compound & space group & method & average electron effective mass [mₑ] \\
\hline
H$_{3}$Br$_{4}$O$_{2}$Cl & No. 1 & r2SCAN & 1.69 \\
SbF$_{3}$ & No. 40 & r2SCAN+D4 & 1.55 \\